Simulation summary

crystal	theory	remark	top of the proposed energy profile, referenced to the adsorbed reactant [eV]
Br-transfer step from adsorbed AlH$_{3}$Br to the Mo(110) surface, AlH$_{3}$Br* → AlH$_{3}$* + Br*	optB88-vdW//rev-vdW-DF2	the same calculation in rev-vdW-DF2 missed its lab check; a bond is so stretched that an adsorbate may be little more than its pieces; no saddle, as the path falls straight to the products; further bonds break past the saddle	0.12
SiHCH₃* → SiCH₃* + H* on the Si-terminated (101̄1) surface of hexagonal MoSi₂	r2SCAN+rVV10//rev-vdW-DF2	the same calculation in rev-vdW-DF2 missed its lab check; no saddle was found on the path	0.01
the reaction CH3CH(CH3)C(CH3)CH3* → CH3C(CH3)C(CH3)CH3* + H* on Ru(0001)	RPBE//rev-vdW-DF2	no saddle, as the path falls straight to the products	0.23